Compound	Case	Functional	Remark	Log10 of the equilibrium fractional coverage by the intact molecule, ignoring reactions (250 °C)
amorphous HfO2 surface bearing 6.7 OH groups per nm²	trichloro(cyclopentadienyl)hafnium adsorbed on a full inhibitor layer of butanethiol (bound by BuSH + OH* → C4H9S* + H2O; 3.3 per nm²), 1.19 nm² supercell, gas pressure 10 Pa	transition-state theory on rev-vdW-DF2//r2SCAN+rVV10	not checked against measurements; one patch of a glass that a learned potential made; with estimated vibrations	-3.7
low-cristobalite SiO2(101) carrying 4.9 Si-H moieties per nm²	Mo(CO)6 adsorbed, 1.63 nm² supercell, gas pressure 10 Pa	transition-state theory on ωB97M-V//r2SCAN+rVV10	not checked against measurements	-9.1
amorphous Ta2O5 with an OH density of 4.7 nm⁻², functionalized through Mo(cht)(CO)3 → Mo(cht)(CO)2* + CO, cht = cycloheptatriene	H2 adsorbed, 1.27 nm² supercell, gas pressure 10 Pa	transition-state theory on ωB97M-V//r2SCAN+rVV10	not checked against measurements; one patch of a glass that a learned potential made; the slab has a lower form	-8.3
bare TiN(100)	RuO4 adsorbed on a full inhibitor layer of methanesulfonic acid (bound by MeSO3H → CH3SO3* + ½ H2; 5.6 per nm²), 1.78 nm² cell, gas at 10 Pa	transition-state theory on optB88-vdW//r2SCAN+rVV10	not checked against measurements; its electronic state is in doubt; the adsorbed precursor is ionized, so this holds only at about one per cell; with estimated vibrations	-5.0
bare Cu(111)	tetrakis(dimethylamido)hafnium adsorbed on a full inhibitor layer of isopropanol (bound by iPrOH → C3H7O* + ½ H2; 3.4 per nm²), less one molecule per cell,, 1.48 nm² cell, gas at 10 Pa	transition-state theory on r2SCAN+rVV10	not checked against measurements; with estimated vibrations	-6.5
clean tungsten (110) surface	tetraisopropoxohafnium adsorbed on a full inhibitor layer of butanethiol (bound by BuSH → C4H9S* + ½ H2; 6.1 per nm²), less one molecule per cell,, 1.48 nm² supercell, gas pressure 10 Pa	transition-state theory on r2SCAN+rVV10	not checked against measurements; the reference layer relaxed to a lower form; with estimated vibrations	-9.7
clean molybdenum (110) surface	H2 adsorbed on a full inhibitor layer of iodoethane (bound by EtI → C2H5* + I*; 2.6 per nm²), 1.54 nm² supercell, gas pressure 10 Pa	transition-state theory on rev-vdW-DF2//r2SCAN+rVV10	r2SCAN+rVV10 missed its lab check on layers' densities and losses	-6.8
clean iridium (111) surface	bis(ethylcyclopentadienyl)ruthenium adsorbed, 1.02 nm² supercell, gas pressure 10 Pa	transition-state theory on r2SCAN+rVV10	crowded by its periodic images; the adsorbed molecule has a nearly broken bond	0.0
clean ruthenium (0001) surface	H2 adsorbed on a full inhibitor layer of pivalic acid (bound by tBuCOOH → C5H9O2* + ½ H2; 3.8 per nm²), 1.57 nm² supercell, gas pressure 10 Pa	transition-state theory on optB88-vdW//r2SCAN+rVV10	r2SCAN+rVV10 missed its lab check on layers' densities and losses; a bond of the adsorbed molecule is much longer than in the gas	-6.4
Cu2O(100) slab with 5.6 bridge-bonded OH per nm² (native Cu oxide model)	HfCl4 adsorbed on a full inhibitor layer of bis(dimethylamino)dimethylsilane (bound by SiMe2(NMe2)2 + H* → SiC4H12N* + C2H7N; 1.4 per nm²), less one molecule per cell,, 1.43 nm² supercell, gas pressure 10 Pa	transition-state theory on rev-vdW-DF2//r2SCAN+rVV10	not checked against measurements; with estimated vibrations	-0.2
Mo native oxide, modeled as a-MoO3 with 4.1 OH/nm²	tricarbonyl(trimethylenemethane)ruthenium adsorbed on a full inhibitor layer of butylphosphonic acid (bound by BuPO3H2 + OH* → PC4H10O3* + H2O; 3.4 per nm²), 1.46 nm² supercell, gas pressure 10 Pa	transition-state theory on r2SCAN+rVV10	not checked against measurements; one patch of a glass that a learned potential made; with estimated vibrations	-9.3
hydroxylated hexagonal La2O3(0001) (10.0 OH/nm²)	tricarbonyl(trimethylenemethane)ruthenium adsorbed on a full inhibitor layer of butanethiol (bound by BuSH + OH* → C4H9S* + H2O; 5.8 per nm²), 1.20 nm² supercell, gas pressure 10 Pa	transition-state theory on r2SCAN+rVV10	not checked against measurements; the slab has a lower form; the surface has many forms, and lower ones may exist; with estimated vibrations	-10.9
hydroxylated monoclinic ZrO2(-111), with 4.5 bridging OH per nm², carrying the product of O-H* + Ru(dmpd)2 → O-Ru(dmpd)* + Hdmpd	H2 adsorbed, 1.33 nm² supercell, gas pressure 10 Pa	transition-state theory on optB88-vdW//r2SCAN+rVV10	not checked against measurements; includes a rearrangement of the surface; the precursor's own reaction is doubtful	-9.0
a-Si3N4 surface bearing 4.3 NH2 groups and 4.3 NH groups per nm²	(1,3-cyclohexadiene)(methylcyclopentadienyl)iridium adsorbed, 1.16 nm² supercell, gas pressure 10 Pa	transition-state theory on optB88-vdW//r2SCAN+rVV10	not checked against measurements; one patch of a glass that a learned potential made; the slab has a lower form	-4.7